DFT results

amorphous InZnO_x (In/Zn = 1/3), O atom (bonded to 3 In and 1 Zn at 1.97 to 2.36 Å), undefected host, quenched structure no. 7 by r2SCAN with semicore states (remark: such values missed their lab check; a learned potential made the glass) → nuclear quadrupole coupling constant C_Q of ¹⁷O 4.08 MHz
amorphous In-Ga-Zn oxide (In:Ga:Zn = 2:1:3), O atom (bonded to 4 Zn; 3.04 Å from the defect) at interstitial H (charge -1; as H on metal; nearest metals Zn at 1.7 Å, Ga at 1.8 Å, In at 2.6 Å, Ga at 3.0 Å and Zn at 3.0 Å) by HSE06 on r2SCAN geometries (remark: such values missed their lab check; a learned potential made the glass; usually not the lowest form at this charge) → nuclear quadrupole coupling constant C_Q of ¹⁷O -1.79 MHz
amorphous InGaO_x (In/Ga = 1/2), O atom (bonded to 3 Ga; 3.05 Å from the defect) at an O vacancy with one H 4.3 Å away (charge +1; as H on metal; the missing O was bonded to 1 In and 2 Ga; the metals nearest to the vacant site are Ga at 1.9 Å, In at 2.0 Å, Ga at 2.3 Å, In at 2.9 Å and Ga at 3.5 Å) by HSE06 on r2SCAN geometries (remark: such values missed their lab check; a learned potential made the glass) → nuclear quadrupole coupling constant C_Q of ¹⁷O 6.60 MHz
a-Ga$_{2}$O$_{3}$, O atom (neighbours Ga at 1.85 Å (which has 4 O), Ga at 1.89 Å (4 O), Ga at 2.07 Å (5 O); 2.68 Å from the defect) at interstitial H (charge -1; as H on metal; nearest metals Ga at 1.6 Å, Ga at 2.3 Å, Ga at 3.0 Å, Ga at 3.1 Å and Ga at 3.2 Å) by LAK on r2SCAN geometries (remark: such values missed their lab check; a learned potential made the glass; usually not the lowest form at this charge) → nuclear quadrupole coupling constant C_Q of ¹⁷O 5.32 MHz, electric field gradient asymmetry parameter 0.36
amorphous GaZnO_x (Ga/Zn = 2/1), O atom (bonded to 2 Ga and 1 Zn; 3.50 Å from the defect) at interstitial H (charge -1; as a hydroxyl; nearest metals Zn at 2.3 Å, Ga at 2.4 Å, Ga at 2.5 Å, Zn at 2.6 Å and Ga at 3.3 Å) by LAK on r2SCAN geometries (remark: such values missed their lab check; a learned potential made the glass; it may ionize in a larger cell; metals trap two of the electrons; the sign means little, as η is near 1) → nuclear quadrupole coupling constant C_Q of ¹⁷O 5.59 MHz
amorphous In-Ga oxide (In:Ga = 1:1), O atom (bonded to 4 In; 2.59 Å from the defect) at interstitial H (charge -1; as H on metal; nearest metals Ga at 1.7 Å, In at 1.9 Å, Ga at 2.9 Å, Ga at 3.0 Å and In at 3.5 Å) by r2SCAN (remark: such values missed their lab check; a learned potential made the glass; usually not the lowest form at this charge) → nuclear quadrupole coupling constant C_Q of ¹⁷O 3.25 MHz, electric field gradient asymmetry parameter 0.10
amorphous oxide with a metal composition of In:Ga:Zn = 1:3:6, O atom (bonded to 1 In and 2 Ga at 1.84 to 2.14 Å), undefected host, quenched structure no. 6 by r2SCAN with semicore states (remark: such values missed their lab check; a learned potential made the glass) → nuclear quadrupole coupling constant C_Q of ¹⁷O 5.20 MHz
amorphous InZnO_x (In/Zn = 1/1), O atom (bonded to 4 In; 3.46 Å from the defect) at an O vacancy (charge 0; the missing O was bonded to 2 In and 2 Zn; nearest metals In at 1.7 Å, In at 2.0 Å, Zn at 2.1 Å, Zn at 2.5 Å and In at 3.6 Å) by HSE06 on r2SCAN geometries (remark: such values missed their lab check; a learned potential made the glass) → nuclear quadrupole coupling constant C_Q of ¹⁷O -2.39 MHz
amorphous In2O3, O atom (bonded to 4 In at 2.18 to 2.28 Å) (the higher in coupling of 2 such), defect-free, quenched sample 5 by LAK on r2SCAN geometries (remark: such values missed their lab check; a learned potential made the glass; the sign means little, as η is near 1) → nuclear quadrupole coupling constant C_Q of ¹⁷O 2.29 MHz
amorphous In-Ga oxide (In:Ga = 2:1), O atom (bonded to 2 In and 1 Ga; 3.34 Å from the defect) at an O vacancy (charge +2; the missing O was bonded to 2 In and 1 Ga; nearest metals In at 2.2 Å, In at 2.2 Å, Ga at 2.9 Å, In at 3.1 Å and Ga at 3.2 Å) by HSE06 on r2SCAN geometries (remark: such values missed their lab check; a learned potential made the glass) → nuclear quadrupole coupling constant C_Q of ¹⁷O 3.43 MHz
amorphous GaZnO_x (Ga/Zn = 1/1), O atom (bonded to 2 Ga and 2 Zn; 3.91 Å from the defect) at interstitial H (charge +1; as a hydroxyl; nearest metals Zn at 2.4 Å, Zn at 2.4 Å, Zn at 2.6 Å, Ga at 2.7 Å and Zn at 2.7 Å) by HSE06 on r2SCAN geometries (remark: such values missed their lab check; a learned potential made the glass; includes a lasting rearrangement of the glass) → nuclear quadrupole coupling constant C_Q of ¹⁷O -3.18 MHz
amorphous In-Ga-Zn oxide (In:Ga:Zn = 3:2:1), O atom (bonded to 3 In and 1 Ga; 3.48 Å from the defect) at an O vacancy (charge +2; the missing O was bonded to 3 In; nearest metals In at 2.0 Å, In at 2.3 Å, In at 2.4 Å, Ga at 3.1 Å and Ga at 3.4 Å) by LAK on r2SCAN geometries (remark: such values missed their lab check; a learned potential made the glass) → nuclear quadrupole coupling constant C_Q of ¹⁷O -2.32 MHz
amorphous GaZnO_x (Ga/Zn = 1/2), O atom (bonded to 4 Zn; 3.07 Å from the defect) at an O vacancy holding two H (charge 0; as two H on metals; the missing O was bonded to 4 Zn; nearest metals Zn at 1.6 Å, Zn at 1.8 Å, Zn at 2.3 Å, Zn at 2.6 Å and Zn at 3.4 Å) by HSE06 on r2SCAN geometries (remark: such values missed their lab check; a learned potential made the glass; the sign means little, as η is near 1) → nuclear quadrupole coupling constant C_Q of ¹⁷O -1.74 MHz
amorphous In-Ga-Zn oxide (In:Ga:Zn = 1:4:1), O atom (bonded to 3 Ga; 3.75 Å from the defect) at an O vacancy (charge 0; the missing O was bonded to 3 Ga; nearest metals Ga at 1.5 Å, Ga at 1.7 Å, Ga at 2.5 Å, Ga at 3.3 Å and Ga at 3.5 Å) by LAK on r2SCAN geometries (remark: such values missed their lab check; a learned potential made the glass) → nuclear quadrupole coupling constant C_Q of ¹⁷O 5.97 MHz
amorphous oxide with a metal composition of In:Ga:Zn = 2:1:2, O atom (bonded to 2 In and 1 Zn at 1.95 to 2.07 Å), undefected host, quenched structure no. 7 by r2SCAN with semicore states (remark: such values missed their lab check; a learned potential made the glass; the sign means little, as η is near 1) → nuclear quadrupole coupling constant C_Q of ¹⁷O 5.04 MHz
amorphous In-Zn oxide (In:Zn = 2:1), O atom (bonded to 2 In and 2 Zn at 1.92 to 2.29 Å), defect-free, quenched sample 8 by LAK on r2SCAN geometries (remark: such values missed their lab check; a learned potential made the glass) → nuclear quadrupole coupling constant C_Q of ¹⁷O -1.25 MHz
amorphous InZnO_x (In/Zn = 1/5), O atom (bonded to 1 In and 3 Zn; 3.15 Å from the defect) at interstitial H (charge -1; as H on metal; nearest metals Zn at 1.6 Å, Zn at 1.8 Å, Zn at 2.2 Å, Zn at 3.3 Å and Zn at 3.3 Å) by r2SCAN (remark: such values missed their lab check; a learned potential made the glass; usually not the lowest form at this charge; includes a lasting rearrangement of the glass) → nuclear quadrupole coupling constant C_Q of ¹⁷O -2.15 MHz, electric field gradient asymmetry parameter 0.89
amorphous In-Ga-Zn oxide (In:Ga:Zn = 5:1:6), O atom (bonded to 3 In; 2.62 Å from the defect) at interstitial H (charge -1; as H on metal; nearest metals Zn at 1.6 Å, In at 2.6 Å, Zn at 2.7 Å, Ga at 3.1 Å and Zn at 3.1 Å) by HSE06 on r2SCAN geometries (remark: such values missed their lab check; a learned potential made the glass; usually not the lowest form at this charge; includes a lasting rearrangement of the glass) → nuclear quadrupole coupling constant C_Q of ¹⁷O 5.38 MHz
amorphous In-Ga-Zn oxide (In:Ga:Zn = 1:2:1), O atom (bonded to 2 In and 2 Ga; 3.48 Å from the defect) at interstitial H (charge -1; as a hydroxyl; nearest metals Ga at 2.5 Å, Ga at 2.5 Å, Ga at 2.8 Å, In at 2.8 Å and In at 3.0 Å) by HSE06 on r2SCAN geometries (remark: such values missed their lab check; a learned potential made the glass; it may ionize in a larger cell; metals trap two of the electrons, and in HSE06 such forms are almost never as stable as charge +1; includes a lasting rearrangement of the glass) → nuclear quadrupole coupling constant C_Q of ¹⁷O 1.15 MHz
amorphous oxide with a metal composition of In:Ga:Zn = 1:3:2, O atom (bonded to 1 Ga and 3 Zn; to 1 Ga and 2 Zn without the defect; 3.37 Å from the defect) at an O vacancy with one H 3.9 Å away (charge -1; as H on metal; the missing O was bonded to 1 Ga and 3 Zn; the metals nearest to the vacant site are Ga at 1.6 Å, Zn at 1.6 Å, Ga at 2.0 Å, Ga at 3.2 Å and Ga at 3.3 Å) by r2SCAN (remark: such values missed their lab check; a learned potential made the glass; it may ionize in a larger cell; metals trap two of the electrons, and in HSE06 such forms are almost never as stable as charge +1) → nuclear quadrupole coupling constant C_Q of ¹⁷O -4.07 MHz, electric field gradient asymmetry parameter 0.36
amorphous oxide with a metal composition of In:Ga:Zn = 3:1:2, O atom (bonded to 2 In and 2 Zn; 2.61 Å from the defect) (the higher in coupling of 2 such) at interstitial H (charge -1; as H on metal; nearest metals In at 1.9 Å, In at 2.0 Å, Zn at 2.3 Å, Zn at 2.8 Å and In at 3.2 Å) by HSE06 on r2SCAN geometries (remark: such values missed their lab check; a learned potential made the glass; usually not the lowest form at this charge) → nuclear quadrupole coupling constant C_Q of ¹⁷O 2.91 MHz
amorphous In-Ga-Zn oxide (In:Ga:Zn = 1:1:4), O atom (bonded to 2 In and 2 Zn; 3.26 Å from the defect) at an O vacancy holding one H (charge -1; as H on metal; the missing O was bonded to 1 In and 3 Zn; nearest metals Zn at 1.7 Å, Zn at 1.9 Å, Zn at 2.0 Å, In at 2.4 Å and Zn at 3.6 Å) by LAK on r2SCAN geometries (remark: such values missed their lab check; a learned potential made the glass; it may ionize in a larger cell; metals trap two of the electrons, and in HSE06 such forms are almost never as stable as charge +1; includes a lasting rearrangement of the glass) → nuclear quadrupole coupling constant C_Q of ¹⁷O -1.73 MHz
amorphous GaZnO_x (Ga/Zn = 1/5), O atom (bonded to 1 Ga and 2 Zn at 1.80 to 1.90 Å), undefected host, quenched structure no. 3 by r2SCAN with semicore states (remark: such values missed their lab check; a learned potential made the glass) → nuclear quadrupole coupling constant C_Q of ¹⁷O 4.52 MHz
amorphous InGaO_x (In/Ga = 1/5), O atom (bonded to 3 Ga; 2.72 Å from the defect) at an O vacancy holding one H (charge +1; as H on metal; the missing O was bonded to 1 In and 2 Ga; nearest metals Ga at 1.7 Å, In at 2.2 Å, Ga at 2.8 Å, Ga at 3.0 Å and Ga at 3.3 Å) by HSE06 on r2SCAN geometries (remark: such values missed their lab check; a learned potential made the glass; includes a lasting rearrangement of the glass) → nuclear quadrupole coupling constant C_Q of ¹⁷O 5.48 MHz